We ran r²SCAN on YIr4Sn6 (space group I-42m) (remark: metallic, and in good metals electrons carry most of the heat) and found that its bulk/shear modulus ratio is 2.26, its longitudinal sound velocity is 4.45 km/s, its shear sound velocity is 2.35 km/s, its mean sound velocity vm is 2.62 km/s, its Debye temperature (ΘD) is 281 K and its glass limit of κ_lat is 0.66 W/m-K.

We ran r²SCAN on SrCa4InAl5 (space group P-6m2) and found that its imaginary part of the dielectric constant due to interband transitions at 3 eV is 11 and its imaginary part of the dielectric constant due to interband transitions at 5 eV is 4.3.

We ran r²SCAN on Y5Rh4Pt (space group P4/mmm) (remark: metallic, and in good metals electrons carry most of the heat) and found that its bulk/shear modulus ratio is 3.55, its longitudinal sound velocity is 4.33 km/s, its shear sound velocity is 1.96 km/s, its mean sound velocity vm is 2.21 km/s, its Debye temperature (ΘD) is 241 K and its glass limit of κ_lat is 0.62 W/m-K.

We ran r²SCAN on Ni2Zn2Ga (space group C2/m) and found that its ΔEf is -0.2 eV atom⁻¹.

When Bi8Se9 (space group R-3m) is calculated with HSE, the calculated Eg (with SOC) is 0.00 eV.

When TlUOsO6 (space group Imma) is calculated with r²SCAN, the Os–O nearest-neighbor distance is 1.88 Å, the U–O nearest-neighbor distance is 2.07 Å and the Tl–O nearest-neighbor distance is 2.77 Å.

When LaIrAl5 (space group P4/mmm) is calculated with r²SCAN, the avg. Bader vol. (La) is 21.6 Å³, the avg. Bader vol. (Ir) is 42.1 Å³ and the avg. Bader vol. (Al) is 14.4 Å³.

When the 99Ru Mössbauer spectrum of ScNiRuIn (space group Pmmm) is calculated with r²SCAN, the Ru Mössbauer isomer shift with respect to ruthenium metal is -0.46 mm/s, the eQV_zz(Ru) is 0.54 mm/s, the electric field gradient (EFG) Vzz at ruthenium nuclei is 6.95 ×10²¹ V/m² and the Ru quadrupolar asymmetry parameter ηQ is 0.99.

When InGa2 (space group Imma) is calculated with r²SCAN, the perceptual lightness L* is 94, the CIE a* is 0.00, the CIELAB b* (+ yellow, − blue) is 0.00 and the colour coordinate C* (CIELAB) is 0.00.

We ran r²SCAN+U on Na3Ni2SnO6 (space group P-1) and found that its cell volume per atom is 11 Å3/atom.

When Pd3Al2 (space group I4/mmm) is calculated with r²SCAN, the plasma frequency is 6.99 eV, the root-mean-square Fermi velocity is 9.52 ×10⁵ m/s, the ρ0λ product is 9.74 ×10⁻¹⁶ Ω m², the minimum unscreened plasma frequency is 5.67 eV, the maximum plasma frequency is 7.56 eV and the resistivity scaling figure of merit ρλ for the best axis is 8.18 ×10⁻¹⁶ Ω m².

When Ti2NiCu (space group P4/mmm) is calculated with r²SCAN, the plasma frequency is 3.69 eV, the root-mean-square Fermi velocity is 2.82 ×10⁵ m/s, the ρ0λ product is 11.4 ×10⁻¹⁶ Ω m², the minimum unscreened plasma frequency is 2.96 eV, the maximum plasma frequency is 4.01 eV and the resistivity scaling figure of merit ρλ for the best axis is 9.75 ×10⁻¹⁶ Ω m².

We ran r²SCAN+rVV10 on the 121Sb Mössbauer spectrum of BaAg2BiSb (space group P4/nmm) and found that its isomeric shift of Sb referred to InSb is 1.19 mm/s, its eQV_zz(Sb) is -1.92 mm/s, its electric field gradient (EFG) Vzz at antimony nuclei is 4.37 ×10²¹ V/m² and its Sb quadrupolar asymmetry parameter ηQ is 0.00.

When Mg2V2O7 (magnesium pyrovanadate) (space group C2/m) is calculated with r²SCAN, the me* (8° from [100]) is 1.2 m_0, the me* at 8° from the ab-plane normal is 8.0 m_0 and the effective mass of electrons along the crystallographic b axis is 30 m_0.

We ran r²SCAN+rVV10 on La3Pd3Te4 (space group I-43d) and found that its 11 component of the elastic stiffness tensor in Voigt notation is 124 GPa, its 12 component of the elastic stiffness tensor in Voigt notation is 61.5 GPa and its 44 component of the elastic stiffness tensor in Voigt notation is 28.9 GPa.

We ran r²SCAN on K3Pu(PO4)2 (space group P2_1/m) and found that its μ_0M_s is 0.29 T.